First-principles data

Formula  Symmetry  Case  Functional  Remark  Result  experiment
cadmium oxide  -  film, in (10-10) orientation,, about 13 Å thick, with Te for the outermost O  TASK  doubtful  work function 3.77 eV  -
gamma-pentaniobium trisilicide  -  Cd-for-Nb substitution (Cd_Nb) (8-fold site), 1 in 20  PBEsol  -  substitution energy 2.62 eV  -
cubic YPo (001) surface  Fm-3m  15.6 Å film  r²SCAN  -  density of states within about 0.2 eV of the Fermi level 0.379 states/eV per atom  -
monoclinic HfTaSe2Te2  P2/m  Lu-for-Hf substitution (Lu_Hf), 1 in 4  r²SCAN+D3(BJ)  -  lattice constant a 6.518 Å; lattice constant b 3.725 Å; lattice constant c 6.583 Å; mean distance from the doped site to its 6 nearest neighbours 2.804 Å; change in volume per atom 1.483 %  -
MoWPt4Ni3  Cm  -  MACE-MPA-0 (machine-learned potential)  -  formation energy -0.25 eV per atom  -
Pd2AgSn  Fm-3m  -  MS-PBEl  -  density of states within about 0.4 eV of the Fermi level 0.389 states/eV per atom  -
NbRuFePt  Pmmm  -  r²SCAN+rVV10  -  density of states within about 0.4 eV of the Fermi level 0.581 states/eV per atom; spin polarisation near the Fermi level -44.43 %; largest spin moment on one atom 2.927 μB  -
MoNi2Si3  Pmc21  -  PBEsol  -  formation energy -0.56 eV per atom  -
hexagonal Ba2TlPCl2 (11-20) surface  P-6m2  6.6 Å film  PBE0@PBE  -  calculated band gap 1.49 eV  -
trigonal silicon carbide  P3m1  -  LDA  -  calculated widest gap near the Fermi level 1.691 eV; calculated gap between filled and empty levels 1.691 eV  SiC (α (hexagonal), P63mc): band gap = 3.0 eV
Ti2Si  I4/mcm  (100) surface, 15.2 Å film  PBEsol  -  work function 3.09 eV  -
Ir2CoZn  -  (100) film, about 9 Å thick, with Mn for the outermost Co  r²SCAN  -  magnetic moment 0.63 μB per atom  -